Calculated properties

MoS2, recoiling S atom, 2H polytype, bonded to 3 Mo, 150-atom cell at 0 K, at r2SCAN+rVV10's lattice, kicked along [-1 0.24 0.76 0.03], 38° from pointing at a bonded neighbour, on a line that passes 0.9 Å from the S atom 3.0 Å ahead / r2SCAN molecular dynamics (remark: not checked against measurements; from the kinematics of one head-on collision with a free atom) / minimum incident Xe ion energy to transfer the threshold displacement energy (any surviving defect): 28.5 eV / E_min of electrons to transfer E_d (any surviving defect): 217 keV